Simulation summary

We ran DFT (LDA) on orthorhombic WP<sub>2</sub> (010) (22.2 Å thick layer) and found that its electronic density of states near the Fermi level (within about 0.2 eV) is 0.289 states/eV per atom.

We ran DFT (PBEsol) on the (010) surface of RhCuAl2 [C2/m] (7.1 Å film) and found that its electronic density of states near the Fermi level (within about 0.2 eV) is 0.548 states/eV per atom.

We ran RPBE+D3 on SrSnP [P4/nmm] and found that its electronic density of states near the Fermi level (within about 0.2 eV) is 0.263 states/eV per atom.

When hcp Ni (0001) [P6<sub>3</sub>/mmc] (12.1 Å thick layer) is calculated with vdW-DF-C09, the electronic density of states near the Fermi level (within about 0.2 eV) is 1.985 states/eV per atom, the spin polarisation of the electronic states near the Fermi level is -82.80 % and the largest local magnetic moment (spin contribution) is 0.661 μB.